Computed values

According to r2SCAN ΔSCF on r2SCAN+rVV10 geometries, a C atom (in C5H15N2O3Sn; bonded to 3 H and N; one of 4 alike) of the adsorbed product of the step O-SnMe(NMe2)2* + O3 → O-Sn(NMe2)2(OOOMe)* (earlier: SnMe(NMe2)3 binds at O-H and loses NMe2 as HNMe2) on α-cristobalite SiO<sub>2</sub>(101) surface with 4.9 single silanol groups per nm² (coverage 0.61 per nm²) (remark: not checked against measurements; the product may have lower forms) has a core-level C 1s binding-energy shift (relative to C bonded to 3 H and N in gaseous SnMe(NMe2)3) of 0.53 eV, an initial-state part of the C 1s shift (relative to C bonded to 3 H and N in gaseous SnMe(NMe2)3) of 1.12 eV and a final-state (screening) part of the C 1s shift (relative to C bonded to 3 H and N in gaseous SnMe(NMe2)3) of -0.59 eV.
At the r2SCAN ΔSCF on r2SCAN+rVV10 geometries level, a C atom (in C13H17HfO; bonded to H, 2 C and Hf; one of 8 alike) of the adsorbed product of the step N-H* + Hf(MeCp)2Me(OMe) → N-Hf(MeCp)2(OMe)* + CH4 on β-Si<sub>3</sub>N<sub>4</sub>(0001) (6.0 NH<sub>2</sub>/nm², 6.0 NH/nm²) (coverage 0.67 per nm²) (remark: not checked against measurements; the product may have lower forms) shows a core-level C 1s binding-energy shift (relative to C bonded to H, 2 C and Hf in gaseous Hf(MeCp)2Me(OMe), a mean over 4 such atoms) of -1.00 eV, an initial-state part of the C 1s shift (relative to C bonded to H, 2 C and Hf in gaseous Hf(MeCp)2Me(OMe), a mean over 4 such atoms) of -0.13 eV and a final-state (screening) part of the C 1s shift (relative to C bonded to H, 2 C and Hf in gaseous Hf(MeCp)2Me(OMe), a mean over 4 such atoms) of -0.87 eV.
At the r2SCAN ΔSCF on r2SCAN+rVV10 geometries level, a C atom (in C2H6In; bonded to 3 H and In; one of 2 alike) of reacted InMe3 (split into C2H6In (on O) and CH3 (on Al)) on bare a-Al<sub>2</sub>O<sub>3</sub> (coverage 0.90 per nm²) (remark: not checked against measurements; one small patch, and a learned potential made the glass; other products may be lower) shows a C 1s core-level shift (CLS) referenced to C with 3 H and one In as bonded neighbors in the free TMIn molecule of 0.02 eV, an initial-state part of the C 1s shift relative to C bonded to 3 H and In in gaseous InMe3 of 0.85 eV and a final-state component of the C 1s XPS shift relative to C with 3 H and In neighbors in gaseous trimethylindium of -0.83 eV.
According to HSE06 ΔSCF on r2SCAN geometries, a vanadium dopant on a silicon site next to interstitial fluorine in 4H-SiC (space group P6<sub>3</sub>mc, no. 186) (4H polytype, charge +2, on the Si site with 4 C at 1.88 to 1.89 Å, atom: C with 1 F at 1.46 Å and 3 Si at 1.87 Å, 1.5 Å from the defect) (remark: such values missed their lab check) has a C 1s core-level shift relative to the same site in the perfect crystal of 2.95 eV and a C 1s core-level shift with respect to the site-averaged pristine bulk value of 2.98 eV.
According to HSE06 ΔSCF on r2SCAN+rVV10 geometries, a C atom (in C6H15O3Si; bonded to 3 H and C; one of 3 alike) of reacted Si(OEt)4 (split into C6H15O3Si (on Hf and O) and C2H5O (on Hf)) on bare monoclinic HfO2(001) (coverage 0.95 per nm²) (remark: not checked against measurements; the surface is metastable, as it has a lower form; other products may be lower) has a core-level C 1s binding-energy shift relative to C bonded to 3 H and C in gaseous Si(OEt)4 of 0.66 eV.
According to PBEsol ΔSCF on r2SCAN+rVV10 geometries, a C atom (bonded to 3 H and Al, and to Zr of the surface) of intact adsorbed AlMe2Cl on bare (-111) surface of monoclinic ZrO<sub>2</sub> (coverage 0.75 per nm²) (remark: not checked against measurements) has a C 1s XPS chemical shift vs. gas-phase Al(CH3)2Cl (its C bonded to 3 H and Al) of -1.35 eV.
At the PBEsol ΔSCF on r2SCAN+rVV10 geometries level, a C atom (in C12H33HfN4; bonded to 3 H and N; one of 4 alike) of reacted Hf(NEtMe)4 (turned into C12H33HfN4 (with H from the slab, on O)) on Si(100)-(2×1) with one OH and one H coadsorbed on each dimer in a non-alternating arrangement along the row (coverage 0.42 per nm²) (remark: not checked against measurements; the surface is metastable, as it has a lower form; other products may be lower) shows a core-level C 1s binding-energy shift relative to C bonded to 3 H and N in gaseous Hf(NEtMe)4, a mean over 4 such atoms of -1.34 eV.
At the r2SCAN ΔSCF on r2SCAN+rVV10 geometries level, a C atom (bonded to 3 H and Al) of intact adsorbed AlMeCl2 on bare TiN (100) substrate (coverage 0.86 per nm²) (remark: not checked against measurements) shows a core-level C 1s binding-energy shift (relative to C bonded to 3 H and Al in gaseous AlMeCl2, after adding the adsorbate-free surface's work function) of -3.09 eV, an initial-state part of the C 1s shift (relative to C bonded to 3 H and Al in gaseous AlMeCl2, after adding the adsorbate-free surface's work function) of -1.12 eV and a final-state (screening) part of the C 1s shift (relative to C bonded to 3 H and Al in gaseous AlMeCl2, after adding the adsorbate-free surface's work function) of -1.97 eV.
At the r2SCAN ΔSCF on r2SCAN+rVV10 geometries level, a C atom (bonded to O and Co; one of 2 alike) of intact adsorbed dicobalt hexacarbonyl tert-butylacetylene on clean Ru(0001) surface (coverage 0.63 per nm²) (remark: not checked against measurements; partly dissociated, with a bond stretched by over 18%) shows a core-level C 1s binding-energy shift (relative to C bonded to O and Co in gaseous CCTBA, a mean over 6 such atoms, after adding the adsorbate-free surface's work function) of -2.29 eV, an initial-state part of the C 1s shift (relative to C bonded to O and Co in gaseous CCTBA, a mean over 6 such atoms, after adding the adsorbate-free surface's work function) of -0.09 eV and a final-state (screening) part of the C 1s shift (relative to C bonded to O and Co in gaseous CCTBA, a mean over 6 such atoms, after adding the adsorbate-free surface's work function) of -2.20 eV.
At the PBEsol ΔSCF on r2SCAN+rVV10 geometries level, a C atom (in C2H6N; bonded to 3 H and N; one of 2 alike) of reacted Ta(NMe2)5 (split into C8H24N4Ta (on Mo) and C2H6N (on Mo)) on bare Mo(110) (coverage 0.89 per nm²) (remark: not checked against measurements; other products may be lower) shows a C 1s BE shift (adsorbate-free surface WF added, ref. C bonded to 3 H and N in PDMAT gas) of -0.57 eV.
According to HSE06 ΔSCF on r2SCAN+rVV10 geometries, a C atom (in C8H24N4Ta; bonded to 3 H and N; one of 8 alike) of the adsorbed product of the step O-H* + Ta(NMe2)5 → O-Ta(NMe2)4* + HNMe2 on hydroxylated wurtzite ZnO(0001), with 5.6 bridging OH per nm² (coverage 0.92 per nm²) (remark: not checked against measurements; the slab has an unscreened polarization field; the product may have lower forms) has a C 1s core-level shift referenced to C with 3 H neighbours and one N neighbour in Ta(NMe2)5 vapour of -2.42 eV.